Simulation summary

1. initially adsorbate-free Al(111) slab with O added at an areal density of 7.3 nm⁻², recoil ejection of Al from the surface, out-of-plane outward kick to Al, surface bonds 8 Al-Al and 2 Al-O, 0.70 Å below the highest atom, 0.83 nm² cell, T 0 K: r2SCAN molecular dynamics (remark: not checked against measurements) outward kinetic energy of the emitted aluminum atom far from the surface, estimated for a recoil of 7.078 eV 0.15 eV, outward kinetic energy of the emitted aluminum atom far from the surface, estimated for a recoil of 9.159 eV 2.48 eV